First-principles data

Calculations on Rh5Al3 [Cmmm] (+0.5% biaxial strain in the (001) plane) with r2SCAN meta-GGA yield an average DOS within approximately ±0.2 eV of the Fermi level of 0.535 states/eV per atom, a strain-induced change in total energy of 0.693 meV atom⁻¹ and a mean in-plane normal stress in the tension-positive convention of 1.753 GPa.